Simulation summary

At the r2SCAN+rVV10 level, NaNbSe2 (P63/mmc) shows an αV KT (r2SCAN, 300 K) of 2.49 MPa/K.

According to DFT (r2SCAN), gadolinium thorium oxide (Gd₂Th₅O₁₃) (P1) has an αV KT (r2SCAN, 300 K) of 4.27 MPa/K.